A (221) slab of K2S3 in Cmc21, no. 36 was studied in r²SCAN, where its specific surface energy equals 0.2 J m-2. The (210) surface of A15 Nb3Ge in Pm-3n was studied in r²SCAN, where its specific surface energy equals 2.1 J m-2.